Crystal & Symmetry & Theory & Formation energy [eV per atom] \\
\hline
ZnPbP2 & I-42d & GGA-PBEsol & 0.0 \\